{"formula": "Fr2AgAlCl6", "sg": "No. 225", "xc": "r²SCAN+rVV10", "electron effective mass m* [mₑ]": 0.34}
{"formula": "C22H22Ag2N8O6S2", "sg": "P-1", "xc": "r²SCAN+rVV10", "electric field gradient Vzz at Ag [×10²¹ V/m²]": -25.1, "EFG asymmetry (Ag)": 0.25, "electric field gradient Vzz at S [×10²¹ V/m²]": 0.59, "EFG asymmetry (S)": 0.17, "S quadrupolar coupling constant CQ (absolute value) [MHz]": 0.998, "S NQR frequency ν_NQR (highest line) [MHz]": 0.502}
{"formula": "Li2Cr2O7·2H2O", "sg": "No. 15", "xc": "r2SCAN", "calculated bandgap [eV]": 2.9}
{"formula": "Ba3Rh7P2", "sg": "R-3m", "xc": "r2SCAN", "imaginary part of the interband dielectric function at 3 eV": 12, "imaginary part of the interband dielectric function at 5 eV": 6.6}
{"formula": "C8H6Mn2O6S3", "sg": "No. 11", "xc": "r²SCAN+rVV10 shifted to the HSE06 gap", "refractive index at 589 nm at 33° to the c axis": 1.90, "real part of the refractive index for E ∥ b at 589 nm": 1.94, "n(589 nm) at 57° from the a axis": 1.95}
{"formula": "AgCd2GaSe2S2", "sg": "No. 6", "xc": "r²SCAN+rVV10", "volume-normalized absorption cross section of a small nanosphere in water (400–700 nm) [μm²/μm³]": 4.4, "volume-normalized absorption cross section of a small nanosphere in water (700–1350 nm) [μm²/μm³]": 1.6}
{"formula": "CaSc4Rh5", "sg": "No. 123", "xc": "r2SCAN", "B0 [GPa]": 126}
{"formula": "CaSc4Te6", "sg": "No. 63", "xc": "r²SCAN+rVV10", "shortest Sc–Te bond length [Å]": 2.88, "shortest Ca–Te bond length [Å]": 3.12}
{"formula": "Cs3UPu2Se6", "sg": "No. 12", "xc": "HSE06", "calculated smallest direct band-gap energy Eg,dir [eV]": 0.93}
{"formula": "CaCu2In", "sg": "No. 62", "xc": "r2SCAN", "3d-projected local density of states at the Fermi level per eV per calcium atom": 0.26, "3d-projected local density of states at the Fermi level per eV per copper atom": 0.068, "5s-projected local density of states at the Fermi level per eV per indium atom": 0.032, "5p-projected local density of states at the Fermi level per eV per indium atom": 0.48}
{"formula": "Sc3Pd2CuIn3", "sg": "No. 189", "xc": "r2SCAN", "formation enthalpy [eV atom⁻¹]": -0.7}
{"formula": "Zr3Mn2", "sg": "No. 15", "xc": "r2SCAN", "shortest Mn–Mn bond length [Å]": 2.58, "shortest Zr–Mn bond length [Å]": 2.79}
{"formula": "MnFe2Ni9", "sg": "No. 123", "xc": "r2SCAN", "Bader partial charge averaged over Mn sites [e]": 0.68, "Bader partial charge averaged over Fe sites [e]": 0.52, "Bader partial charge averaged over Ni sites [e]": -0.19}
{"formula": "AgPdO3", "sg": "No. 65", "xc": "r2SCAN", "atomic volume [Å³ per atom]": 12}
{"formula": "BaMnCoP2", "sg": "No. 119", "xc": "HSE06", "calculated bandgap [eV]": 0.0}
{"formula": "AuAlTe2", "sg": "No. 1", "xc": "r²SCAN+rVV10 shifted to the HSE06 gap", "n(589 nm) at 35° from the a axis": 3.12, "RI at 589 nm (vibration direction 5° from b)": 3.37, "refractive index at 589 nm at 37° to the c axis": 3.91}